Crystal  Symmetry  Method  B0 [GPa]
Ta₄W₃  Cm, #8  PET-OMAD-S (machine-learned potential)  218
La₃RhPt₂In₃  P6̄2m, #189  MACE-MPA-0 (machine-learned potential)  82
Ba4GaTaO8  Cmmm  MACE-MPA-0 (machine-learned potential)  94
Mg3PdAl3Sn2  P-62m  GGA-PBEsol  67
La₃Mo₂WN₆  C2/m, #12  PET-OMAD-S (machine-learned potential)  128
HfFe₂Al  Immm, #71  GGA-PBEsol  188
Co2PtAl3  P2/m  PET-OMat-S (machine-learned potential)  170
HfAgZn  I4mm, #107  GGA-PBEsol  122
MgCu₂TiS₄  I4̄, #82  AM05  78
BaSrNiSbO₆  F4̄3m, #216  PET-OMAD-S (machine-learned potential)  150
ordered BaMgSi₀.₇₅Ge₀.₂₅  Pm, #6  MACE-MPA-0 (machine-learned potential)  36
HfNb₂Ga₂  P4/mbm, #127  PET-OMAD-S (machine-learned potential)  141
In₂AlGa₂P₃S₃  Pmm2, #25  r²SCAN  53
Mg₂Y₃In  P3̄m1, #164  PET-MAD-S 1.6 (machine-learned potential)  50
Mg2Cd2TeSe3  C2  MACE-MPA-0 (machine-learned potential)  40
Sc₂LiAl₂  P4/mbm, #127  PET-OMAD-S (machine-learned potential)  54